Crystal  Case  Theory  Remark  Change in the interfacial barrier EC − EF on ferroelectric switching (P away from minus toward the electrode) [eV]
a shorted capacitor of wurtzite Al0.67Sc0.33N (0001) between Mo(110) electrodes  8 cation planes thick, ordered alloy with zigzag chains of the rarer cation, bcc Mo strained to fit the film, abrupt single-domain model, with Pt in place of the metal of the electrode's first plane at its top interface, at the top electrode  LDA on r2SCAN+rVV10 geometries  the same calculation in r2SCAN+rVV10 missed its lab check; an electrode reconstructed; includes any change in the interface's bonding  0.22